Crystal	Space group	Functional	Remark	Net magnetic moment [μB per atom]
Li2EuSb2 (lithium europium antimonide)	No. 129	PBE	-	0.00
Ca2Fe7O12	C2/m	r²SCAN+U	the magnetic order is undecided	0.00
LiCuCoF6 (lithium copper cobalt fluoride)	No. 7	r²SCAN+U	-	0.00
Zr-Ni-Sn compound Zr2Ni2Sn	No. 127	PBE	-	0.00
Ta-Co compound TaCo3	No. 166	r2SCAN	-	0.47
RbLuF4 (rubidium lutetium fluoride)	No. 166	r2SCAN	-	0.00
Sn(IO3)4	No. 2	r²SCAN+rVV10	-	0.00
Th3Se2S4	No. 156	r²SCAN+rVV10	-	0.00
Mn-Al compound Mn3Al	No. 221	r2SCAN	-	0.00
K2PtI6 (potassium platinum iodide)	No. 128	PBE	-	0.00
CsBeAs (cesium beryllium arsenide)	No. 194	r2SCAN	-	0.00
Th2ReOs3	Cmcm	r2SCAN	-	0.00